First-principles data

## GaNi₂Sc₇ (space group Pmmn)
r²SCAN results
formation energy: -0.38 eV per atom

## WV₃N₄ (space group P-6m2)
r²SCAN results
formation energy: -1.12 eV per atom

## IrLi₃ (space group Fm-3m)
optB86b-vdW results
formation energy: 0.06 eV per atom

## SnCdNa₂S₄ (space group Pmn2₁)
r2SCAN+rVV10 results
formation energy: -0.93 eV per atom

## In₅LiNa₂K₂O₁₀ (space group R-3m)
r²SCAN results
formation energy: -1.86 eV per atom

## MoRhSi2 (space group P21)
r²SCAN results
formation energy: -0.52 eV per atom

## K2TaSbO6 (space group Fm-3m)
HSE06 results
formation energy: -2.15 eV per atom

## MoWV₄Sn₂Sr₂O₂₂ (space group P1)
r²SCAN results
formation energy: -2.48 eV per atom